Q: What does r²SCAN+rVV10 give for a single Ti adatom on TiN(111), with a full layer of O in the places of the next N (remark: an idealized termination)?
A: The adatom–O bond length (shortest) at the most stable site is 1.90 angstrom, the adatom height at the lowest-energy site, relative to the outermost atom of the clean surface is 1.06 angstrom, the Bader charge at the lowest-energy site is 1.64 e and the magnitude of the Hirshfeld atomic spin population N↑ − N↓ of the adatom at the minimum-energy site is 0.93 μ_B.

Task: estimate the r²SCAN+rVV10 result for a single Au atom on pristine α-Al<sub>2</sub>O<sub>3</sub>(0001).
Answer: adatom–O bond length (shortest) at the most stable site 2.29 angstrom, adatom height at the lowest-energy site, relative to the outermost atom of the clean surface 2.10 angstrom, Bader charge at the lowest-energy site -0.19 e and magnitude of the Hirshfeld atomic spin population N↑ − N↓ of the adatom at the minimum-energy site 0.70 μ_B